DFT results

## Eu₂Zn₂As₃ in #12, Mössbauer hyperfine parameters of 151Eu
r2SCAN results
⟨δ⟩ relative to EuF₃: -10.3 mm/s

## Ca2Pt4ZnSn3 in P-4m2
r2SCAN results
width of the hyperbolic frequency range: 0.00 eV
mean interband ε″ (800–2500 nm): 37